YGaO3 (R-3c); HSE06; cell volume per atom 10.9 Å3/atom
Li2Cd2In2Te5Se (P1); r2SCAN+D4; cell volume per atom 32.2 Å3/atom
Mg4Zn4SeTe7 (Pmm2); r2SCAN+D3(BJ)-ATM; cell volume per atom 29.8 Å3/atom
Hg$_{2}$RbScTe$_{4}$ (I222, orthorhombic); GGA-PBEsol; cell volume per atom 37.1 Å3/atom
Al$_{5}$NbPt$_{2}$ (Fmmm, orthorhombic); MS0; cell volume per atom 15.2 Å3/atom
MoRhTaTi (F$\bar{4}$3m, cubic); r2SCAN+SOC; cell volume per atom 15.6 Å3/atom
Mg3SeS2 (Pm); HSE06; cell volume per atom 23.8 Å3/atom
CNb$_{2}$Se$_{2}$ (R$\bar{3}$m, rhombohedral); rev-vdW-DF2; cell volume per atom 17.6 Å3/atom